DFT results

[r2SCAN] InGaZnO4 (amorphous), In atom (with a share of the trapped electrons; neighbours O at 2.16, 2.35, 2.35 and 2.64 Å; nearest metal Ga at 3.28 Å; 3.98 Å from the defect) at interstitial H (charge -1; as a hydroxyl; nearest metals In at 2.4 Å, Zn at 2.5 Å, Ga at 2.6 Å, Zn at 2.9 Å and In at 3.0 Å) (remark: not checked against measurements; a learned potential made the glass; the structure isn't a minimum in HSE06; it may ionize in a larger cell; metals trap two of the electrons, and in HSE06 such forms are almost never as stable as charge +1; without the cell's charged background, about 0.2 eV higher per unit of positive charge; with the core hole its sign may differ): In 1s binding energy shift in the initial-state approximation, relative to the In mean in the pristine film = 0.11 eV, In 1s binding energy shift without final-state effects, relative to the same atom in the absence of the defect = 0.10 eV